CsSmS2(0001) slab [R-3m], a half-occupied layer of Cs termination above S, from the bulk band edges / hybrid DFT (HSE06) (remark: 4f levels left out) / ionization energy 2.44 eV
Ca3Ni4Ga4 [I-43m], Ga and Ni on each other's sites, charge: 0 / DFT (r2SCAN) / energy to exchange two nearby atoms 1.17 eV
MgZnO2(10-17) slab [R-3m], a half-occupied layer of Zn termination above O / DFT (r2SCAN) / outer atoms move out from slab middle (Zn) -0.17 Å
STO [I4/mcm], Cl–vacancy pair moving on the O sublattice, tetragonal, triply positive / DFT (r2SCAN) (remark: The guest and the vacancy have formal charges of one sign, so they may repel, and be kept together only by the definition) / migration barrier (in all three dimensions) 0.59 eV / top of the highest hop in which the guest moves 0.59 eV